First-principles data

We ran DFT (r2SCAN) on barium lanthanum cobalt oxide (BaLaCo2O6) [P4/mmm] (spins ferromagnetic) (remark: doubtful) and found that its maximum local spin moment is 2.015 μB.